Calculated properties

Compound & Space group & Case & Functional & ∫(ρ↑ − ρ↓) dV over the atom's Voronoi cell [electrons] \\
\hline
monoclinic HfO2 & P21/c & Ti on Hf's site next to Zr on Hf's site, charge +1, spin 1/2, about C1 symmetry, nucleus: Ti with 7 O at 1.88 to 2.24 Å, part of the defect, 2.06 Å from the atom with the most spin & r2SCAN on HSE06 geometries & -0.035 \\